DFT results

Formula, Space group, System, Functional, Result
Zr2CuSn, P4/mmm, -, LAK, ΔE_f -0.24 eV atom⁻¹
rock-salt SrO, -, +2.25% strain applied along the [001] axis, r²SCAN, strain energy 3.923 meV per atom; uniaxial normal stress (compression negative) 3.238 GPa